## As1 B2 P1 in P3m1, (01-12) surface
r2SCAN+rVV10 results
remark: may be polar
surface formation energy: 2.09 J/m2

## As2 Ba2 O1 Zn2 in P-4m2, (111) surface
r2SCAN+rVV10 results
surface formation energy: 0.69 J/m2

## Co1 Pd1 Pt2 in P4/mmm, (221) surface
r2SCAN results
surface formation energy: 1.90 J/m2

## Ge1 Sc2 Se1 in P63/mmc, (10-10) surface
r2SCAN results
surface formation energy: 0.97 J/m2

## C6 Hf1 Mo3 Ti2 in P63/mcm, (11-20) surface
r2SCAN results
surface formation energy: 2.87 J/m2

## F1 Li1 Mg16 Te31 Zn15 in Cm, (11-1) surface
r2SCAN results
surface formation energy: 0.32 J/m2

## ScCo in Pm-3m, (211) surface
r2SCAN results
surface formation energy: 2.12 J/m2

## Cd15 Ge8 P32 Pd1 Si8 in I-4, (103) surface
r2SCAN results
remark: may be polar
surface formation energy: 0.85 J/m2

## Cu2 Se2 Zn1 in P-4m2, (211) surface
r2SCAN results
remark: perhaps lowered by a distortion
surface formation energy: 0.24 J/m2

## Be4 N2 O1 in R3m, (10-14) surface
r2SCAN+rVV10 results
remark: may be polar
surface formation energy: 2.35 J/m2

## Cu5GaSi2Se8 in P1, (01-1) surface
r2SCAN results
surface formation energy: 0.36 J/m2

## orthorhombic Ag2CrO4, (010) surface, treated as non-magnetic
r2SCAN results
surface formation energy: 0.38 J/m2

## Cd4 Mg1 Se5 in I-4, (310) surface
r2SCAN+rVV10 results
surface formation energy: 0.63 J/m2

## BiCo2SbS2 in P21, (100) surface, no spin
r2SCAN+rVV10 results
surface formation energy: 1.13 J/m2

## La32 N1 Te23 in I-4, (103) surface
r2SCAN+rVV10 results
surface formation energy: 0.93 J/m2

## Li2 Mg1 Sb1 Se4 Tl1 in P63mc, (0001) surface
r2SCAN+rVV10 results
surface formation energy: 0.30 J/m2

## B1 F1 H1 O4 V1 in P-1, (111) surface
r2SCAN+U+rVV10 results
surface formation energy: 0.17 J/m2

## As4 Be1 Si2 Zn1 in Pc, (101) surface
r2SCAN results
surface formation energy: 0.85 J/m2

## Cl2 H6 Li3 O6 Sb1 in C2, (310) surface
r2SCAN+rVV10 results
surface formation energy: 0.38 J/m2

## Ge1 Mg1 O8 V2 in C2/m, (110) surface
r2SCAN results
surface formation energy: 0.36 J/m2

## ZrSiSe in P4/nmm, (001) surface
r2SCAN results
surface formation energy: 0.15 J/m2

## Au2 Cu3 Y1 in R3m, (01-15) surface
r2SCAN results
surface formation energy: 1.39 J/m2

## Hg3 N7 Nb3 Ta12 in C2/m, (001) surface
r2SCAN results
surface formation energy: 0.69 J/m2

## ThO2 in Fm-3m, (111) surface
r2SCAN results
surface formation energy: 0.97 J/m2

## Ca5 O15 V4 in P321, (10-10) surface
r2SCAN results
remark: perhaps lowered by a distortion
surface formation energy: 0.54 J/m2

## Mg4Ir6PtAs6 in Im-3m, (321) surface
r2SCAN results
surface formation energy: 1.14 J/m2

## Hf15 O32 W1 in P1, (-211) surface
r2SCAN results
surface formation energy: 1.59 J/m2

## Al2 Cs1 Sb1 Te2 in P-4m2, (114) surface
r2SCAN+rVV10 results
surface formation energy: 0.46 J/m2

## Cl4 Mg1 Sr1 in I41/a, (110) surface
r2SCAN+rVV10 results
surface formation energy: 0.41 J/m2

## hexagonal-diamond Ge in P63/mmc, (20-21) surface
r2SCAN results
surface formation energy: 1.03 J/m2
observed: Ge (Fd-3m): surface energy 1.06 J/m² ({111} implied)

## B1 Mo1 Os1 W1 in Cmc21, (023) surface
r2SCAN results
surface formation energy: 3.29 J/m2

## Li1 Ni1 Sm4 in F-43m, (111) surface, alternate slab termination, spin-restricted
r2SCAN results
surface formation energy: 0.98 J/m2